Calculated properties

r2SCAN+rVV10 predicts that the reaction O-H* + WF6 → O-WF5* + HF (first ligand exchange) on β-Si3N4(0001) with 6.0 OH and 6.0 NH per nm² (1.50 nm² cell) (remark: not checked against measurements; includes a rearrangement of the surface; other bonds change too) has an E_ads before reaction (negative = bound) of -0.69 eV.

rev-vdW-DF2//r2SCAN+rVV10 predicts that the reaction O-GaEt2* + OH → O-GaEt(OH)* + Et (ligand's substitution by a radical; following O-H* + GaEt3 → O-GaEt2* + C2H6; the grafted Ga is bonded to one O and one OH of the surface) on α-cristobalite SiO2(101) with 4.9 Q3 silanols (single Si-OH) per nm² (1.63 nm² cell) (remark: not checked against measurements; an electron probably moves on adsorption; the surface has already gained unpaired spins) has a reactant adsorption energy (negative if bound) of -2.33 eV.

r2SCAN+rVV10 predicts that the reaction AlCH3(g) + H* → AlH(CH3)* (insertion in a surface bond) at a surface Si atom on H-covered 3C-SiC(001) 2×1 surface (1.52 nm² cell) (remark: not checked against measurements) has a reactant adsorption energy (negative if bound) of -0.57 eV and an energy of reaction, from isolated reactants to product of -1.84 eV.

RPBE//r2SCAN+rVV10 predicts that the etch step (*Si)(*SiH)2Si(NH2) + HF(g) → (*Si)(*SiH)SiF(NH2) + *SiH2 (HF breaking the Si-Si chain bond) on Si(110):H (1 H per top Si) (1.25 nm² cell) (remark: not checked against measurements) has an E_ads of the reactant (negative if bound) of -0.34 eV, a ΔE_rxn from isolated reactants to product of 0.52 eV and a ΔEr for the best of the sites examined (separated reactants to product) of 0.46 eV.

RPBE//r2SCAN+rVV10 gives the ligand transfer O* + GeF4 → O-GeF3* + F*, which hands F to a top Hf atom (originally bonded to 6 O) on bare monoclinic HfO2(-111) (1.31 nm² cell) (remark: not checked against measurements) a reactant adsorption energy before reaction (negative means binding) of -0.80 eV and a reaction energy referenced to the separated reactants of -1.13 eV.

ωB97M-V//r2SCAN+rVV10 predicts that the reaction Si-H* + Si2Cl6 → Si-Si(SiCl3)Cl2* + HCl (ligand exchange on a hydrogen-ended surface; SiCl3 = trichlorosilyl) on Si0.5Ge0.5 (100) (2x1, H termination, 1 H/dimer atom) (1.22 nm² cell) (remark: not checked against measurements; one random arrangement of the alloy) has a reactant adsorption energy (negative if bound) of -0.66 eV, an E(separated products) − E(separated reactants) of 0.26 eV, an E_rxn at the most stable site found (separated products vs. separated reactants) of 0.17 eV, an energy change from separated reactants to products still adsorbed on the surface of 0.16 eV and a desorption energy of the gaseous product of 0.10 eV.

rev-vdW-DF2//r2SCAN+rVV10 gives the etch step (*Ge)2GeBr2 + HCl(g) → (*Ge)GeBr2Cl + *GeH (HCl breaking the Ge-Ge back bond; once the site has reacted with 1 Br2) on Br-Ge(100) surface (2×1, 1 Br on each dimer atom) (1.28 nm² cell) (remark: not checked against measurements; includes the strain of a crowded layer; one ligand starts as a bridge to another atom) an E_ads of the reactant (negative if bound) of -0.19 eV.

HSE06-D3(BJ)//r2SCAN+rVV10 predicts that the etch step CHF3(g) → CHF2 (on 1 O) + F (on 1 Ga), with the surface's O-Ga parted (CHF3 breaking its C-F bond) on pristine amorphous InGaZnO4 surface (1.16 nm² cell) (remark: not checked against measurements; one patch of a glass that a learned potential made) has a reactant adsorption energy before reaction (negative means binding) of -0.62 eV and a reaction energy referenced to the separated reactants of -1.86 eV.

r2SCAN+rVV10 predicts that the reaction Sb(CH3)3(g) → Sb(CH3)2* + CH3* (dissociative adsorption; Sb(CH3)2 goes to the Ga atom and CH3 to the As atom) at two bonded surface atoms (bare Ga and bare As) on clean (2×2)-reconstructed GaAs(111)A surface (1.66 nm² cell) (remark: not checked against measurements) has a reactant adsorption energy (negative if bound) of -0.81 eV and an energy of reaction, from isolated reactants to product of -0.24 eV.

rev-vdW-DF2//r2SCAN+rVV10 gives the reaction Zn(CH3)2(g) → ZnCH3* + CH3* (dissociative adsorption; ZnCH3 goes to the Sb atom and CH3 to the Al atom) at two bonded surface atoms (bare Al and bare Sb) on AlSb(110) clean surface (1.61 nm² cell) (remark: not checked against measurements) a reactant adsorption energy (negative if bound) of -0.69 eV and an energy of reaction, from isolated reactants to product of -1.29 eV.

ωB97M-V//r2SCAN+rVV10 gives the reaction PH3(g) → PH2* + H* (dissociative adsorption) at two neighbouring top atoms (bare C and bare C) on otherwise hydrogen-terminated diamond(111) (0.88 nm² cell) (remark: not checked against measurements; a structure isn't fully relaxed; its electronic state is in doubt) a reactant adsorption energy (negative if bound) of -0.32 eV and an energy of reaction, from isolated reactants to product of -3.83 eV.

RPBE//r2SCAN+rVV10 predicts that the ligand transfer F* + Al(C2H5)3 → C2H5* + AlF(C2H5)2, which hands C2H5 to a top Al atom (originally bonded to 2 O and 2 F) on amorphous Al2O3 film surface carrying 7.2 fluorine atoms per nm² (1.11 nm² cell) (remark: not checked against measurements; one patch of a glass that a learned potential made; the surface is metastable, as it has a lower form) has a reactant adsorption energy before reaction (negative means binding) of -0.54 eV, an energy of reaction between the separated reactants and the separated products of -0.18 eV, a reaction energy with products still adsorbed, relative to the separated reactants of -0.02 eV and a product desorption energy of -0.16 eV.

r2SCAN+rVV10 predicts that the ligand transfer F* + GaCl3 → Cl* + GaFCl2, which hands Cl to a top Mg atom (originally bonded to 5 F) on MgF2(110) (1.58 nm² cell) (remark: not checked against measurements) has a reactant adsorption energy before reaction (negative means binding) of -1.84 eV.

ωB97M-V//r2SCAN+rVV10 gives the ligand transfer F* + AlH(CH3)2 → H* + AlF(CH3)2, which hands H to a top Li atom (originally bonded to 5 F) on (100) facet of LiF (1.18 nm² cell) (remark: not checked against measurements) a reactant adsorption energy before reaction (negative means binding) of -1.28 eV.

r2SCAN+rVV10 gives the reaction O-SnCl3* + H2O → O-SnCl2(OH)* + HCl (co-reactant's ligand exchange; following O-H* + SnCl4 → O-SnCl3* + HCl; the grafted Sn is bonded to one O and one OH of the surface) on hydroxylated wurtzite ZnO(0001) surface with a bridging OH density of 5.6 nm⁻² (1.08 nm² cell) (remark: not checked against measurements; the polar slab has an unscreened field) a reactant adsorption energy (negative if bound) of -1.43 eV, an E(separated products) − E(separated reactants) of 0.63 eV, an E_rxn at the most stable site found (separated products vs. separated reactants) of 0.21 eV, an energy change from separated reactants to products still adsorbed on the surface of 0.13 eV and a desorption energy of the gaseous product of 0.50 eV.

HSE06-D3(BJ)//r2SCAN+rVV10 gives the reaction NH3(g) + CH3* → NH2* + CH4(g) (exchange with a surface group; the molecule's H atom bonds to the surface group's C atom, and the rest of the molecule stays on the surface) at a surface Al atom next to Ga on GaN(0001) with co-adsorbed H on surrounding sites (H on three top atoms in four, a neighbouring Ga bears H, 1.05 nm² cell) (remark: not checked against measurements) a reactant adsorption energy (negative if bound) of -1.99 eV, an E(separated products) − E(separated reactants) of -1.04 eV, an energy change from separated reactants to products still adsorbed on the surface of -1.37 eV and a desorption energy of the gaseous product of 0.33 eV.

rev-vdW-DF2//r2SCAN+rVV10 predicts that the ligand transfer F* + SiHCl(CH3)2 → H* + SiFCl(CH3)2, which hands H to a top Al atom (originally bonded to 4 F and 2 O) on AlOF (amorphous) (1.39 nm² cell) (remark: not checked against measurements; one site of one small amorphous model; the starting site has a lower form) has a reactant adsorption energy before reaction (negative means binding) of -0.74 eV, an energy of reaction between the separated reactants and the separated products of 0.49 eV and a reaction energy with products still adsorbed, relative to the separated reactants of 0.74 eV.

rev-vdW-DF2//r2SCAN+rVV10 predicts that the etch step CH3F(g) → CH3 (on 1 O) + F (on 2 Ga), with the surface's Ga-O parted (CH3F breaking its C-F bond) on bare β-Ga2O3(010) slab (1.37 nm² cell) (remark: not checked against measurements; the surface is metastable, as it has a lower form) has an E_ads of the reactant (negative if bound) of -0.70 eV and a ΔE_rxn from isolated reactants to product of -1.88 eV.

ωB97M-V//r2SCAN+rVV10 gives the etch step Cl2(g) → Cl (on 1 S) + Cl (on 1 Zn) (Cl2 breaking its Cl-Cl bond) on bare ZnS(110) (zinc-blende phase) (1.22 nm² cell) (remark: not checked against measurements) a reactant adsorption energy before reaction (negative means binding) of -0.28 eV and a reaction energy referenced to the separated reactants of -0.64 eV.